Computed values

[rev-vdW-DF2//r²SCAN+rVV10] Ru (0001), bare, reaction SiMe3(NEt2) → SiMe3* + NEt2* (SiMe3(NEt2) = (diethylamino)trimethylsilane), 1.01 nm² surface unit cell (remark: not checked against measurements): reaction energy (from the separated reactants to the adsorbed products) = -1.83 eV
[optB88-vdW//r²SCAN+rVV10] bare Mo(110), reaction MoOCl4 → MoOCl3* + Cl* at a full inhibitor layer of trimethoxy(propyl)silane (bound by Si(nPr)(OMe)3 → SiC5H13O2* + CH2O* + ½ H2; 2.0 per nm²), 1.54 nm² cell (remark: not checked against measurements; the inhibitors move aside, over an unknown barrier): reaction energy (from the separated reactants to the adsorbed products) = -3.32 eV